Simulation summary

r2SCAN predicts that LiAlS2 (R-3m) has an E_form of -1.4 eV atom⁻¹.